First-principles data

| formula | system | method | remark | result |
|---|---|---|---|---|
| CH3CH(CH3)NCH2* → CH3CH(CH3)NCH* + H* on the Al-terminated NiAl(100) surface | - | harmonic transition-state theory on RPBE//rev-vdW-DF2 | - | log10 of the forward rate constant in s⁻¹ (200 °C) 8.0; log10 of the forward rate constant in s⁻¹ (300 °C) 8.9; log10 of the forward rate constant in s⁻¹ (400 °C) 9.6; log10 of the backward rate constant in s⁻¹ (300 °C, per site at unit coverages) 5.4; log10 of the reaction probability per collision from the gas (300 °C) 0.0 |
| the reaction Al(N(CH3)2)2(Me-amd)* → Al(N(CH3)2)(Me-amd)* + N(CH3)2* on Al/Cu-terminated η2-CuAl(001) (axes b < c < a) | Me-amd: N,N'-dimethylacetamidinate | harmonic transition-state theory on rev-vdW-DF2 | this method missed its lab check on barriers; the barrier may be too low, as DFT didn't follow the whole path | log10 of the forward rate constant in s⁻¹ (200 °C) 4.6; log10 of the forward rate constant in s⁻¹ (300 °C) 6.3; log10 of the forward rate constant in s⁻¹ (400 °C) 7.4; log10 of the backward rate constant in s⁻¹ (300 °C, per site at unit coverages) 5.4; log10 of the reaction probability per collision from the gas (300 °C) 0.0 |
| Al(CH3)3F(ads) → Al(CH3)2F(ads) + CH3(ads) on mixed-terminated (Al/Ru) RuAl(110) | - | harmonic transition-state theory on r2SCAN+rVV10//rev-vdW-DF2 | the same calculation in rev-vdW-DF2 missed its lab check on barriers; a bond is so stretched that an adsorbate may be little more than its pieces; the slab's lower magnetic state isn't used | log10 of the forward rate constant in s⁻¹ (200 °C) 11.8; log10 of the forward rate constant in s⁻¹ (300 °C) 12.1; log10 of the forward rate constant in s⁻¹ (400 °C) 12.3 |
| reaction Al(CH2CHCH2)(N(CH3)2)2* → Al(CH2CHCH2)(N(CH3)2)* + N(CH3)2* on Al-terminated Ni2Al3(10-11) | - | harmonic transition-state theory on optB88-vdW//rev-vdW-DF2 | the same calculation in rev-vdW-DF2 missed its lab check on barriers | log10 of the forward rate constant in s⁻¹ (200 °C) 6.1; log10 of the forward rate constant in s⁻¹ (300 °C) 7.3; log10 of the forward rate constant in s⁻¹ (400 °C) 8.2; log10 of the backward rate constant in s⁻¹ (300 °C, per site at unit coverages) 1.3; log10 of the reaction probability per collision from the gas (300 °C) 0.0 |
| reaction Al(N(CH3)2)2* + CuI* → Al(N(CH3)2)2I* + Cu* on Al/Cu-terminated θ-CuAl2(101) | - | harmonic transition-state theory on RPBE//rev-vdW-DF2 | the surface itself rearranges | log10 of the forward rate constant in s⁻¹ (200 °C, per site at unit coverages) 10.5; log10 of the forward rate constant in s⁻¹ (300 °C, per site at unit coverages) 10.8; log10 of the forward rate constant in s⁻¹ (400 °C, per site at unit coverages) 11.0; log10 of the backward rate constant in s⁻¹ (300 °C, per site at unit coverages) 9.4 |
| reaction Ru(dmbd)(CO)3* → Ru(CH3C(CH)C(CH2)CH3)(CO)3* + H* on Ru(10-15) precovered with 1.2 dmbd per nm² | 1.69 nm² cell, dmbd: 2,3-dimethylbutadiene | harmonic transition-state theory on rev-vdW-DF2 | this method missed its lab check on clean surfaces' barriers; an adsorbed state may be short-lived; may be too fast, as any rise to the separated fragments isn't counted | log10 of the forward rate constant in s⁻¹ (200 °C) 6.4; log10 of the forward rate constant in s⁻¹ (300 °C) 7.2; log10 of the forward rate constant in s⁻¹ (400 °C) 7.9 |
| reaction Ir(MeCp)(cod)* + O* → Ir(MeCp)* + cyclo[CH(O)CH2CH2CHCHCH2CH2CH]* on Ir(211) | cod: 1,5-cyclooctadiene | harmonic transition-state theory on RPBE//rev-vdW-DF2 | an adsorbate's ring lies on the surface, and has nearly left its metal; a much lower path may exist | log10 of the forward rate constant in s⁻¹ (200 °C, per site at unit coverages) -13.5; log10 of the forward rate constant in s⁻¹ (300 °C, per site at unit coverages) -8.6; log10 of the forward rate constant in s⁻¹ (400 °C, per site at unit coverages) -5.1 |
| reaction Ti(N(CH3)2)2Cl2* → Ti(N(CH3)2)2Cl* + Cl* on Si/Ti-terminated C54-TiSi2(131) (axes a < b < c) | - | harmonic transition-state theory on r2SCAN+rVV10//rev-vdW-DF2 | the same calculation in rev-vdW-DF2 missed its lab check on barriers; the saddle has no imaginary mode on a rigid slab; it probably has a faster way to split | log10 of the forward rate constant in s⁻¹ (200 °C) 6.6; log10 of the forward rate constant in s⁻¹ (300 °C) 7.8; log10 of the forward rate constant in s⁻¹ (400 °C) 8.7; log10 of the backward rate constant in s⁻¹ (300 °C, per site at unit coverages) -1.8; log10 of the reaction probability per collision from the gas (300 °C) 0.0 |